Computed values

compound; case; functional; remark; O K-edge absorption cross section at the 1st of 2 peaks [Mb]; maximum cross-section σ_max of O K-edge absorption peak 2 of 2 [Mb]
low-density a-InGaZnO₄ (ρ = 5.53 g/cm³); mean spectrum of 8 random O atoms, defect-free, quenched sample 3, 1 eV broadening, energy scale calibrated to ZnO's measured peak; r2SCAN with half a core hole; "not checked against measurements; a learned potential made the glass"; 0.94; 0.94